Simulation summary

With spin-polarized r2SCAN+rVV10 on geometries relaxed without spin, we obtain for a short-circuited CoAl(110)/HfO<sub>2</sub>(001)/CoAl(110) capacitor with a ferroelectric Pca2_1 film (8 cation planes thick, CsCl-type CoAl strained to fit the film, abrupt single-domain model, polarization counted from cubic fluorite) (remark: the same calculation in HSE06 missed its lab check; the electrode is strained by up to 7.3%) a hole barrier (interface that the polarization points toward) of 2.06 eV.